1. Fe2LiP2 (space group I4/mmm, tetragonal): GGA-PBEsol heat of formation -0.68 eV atom⁻¹